{"formula": "Ni4SiGe3", "sg": "Pm", "xc": "PET-OMat-S (machine-learned potential)", "cell volume per atom [Å^3/atom]": 13.3}
{"formula": "Ba₂PNbO₆", "sg": "No. 123", "xc": "MACE-MPA-0 (machine-learned potential)", "remark": "doubtful: it relaxed to a cell whose proportions differ from the given one's by over 8%", "cell volume per atom [Å^3/atom]": 14.8}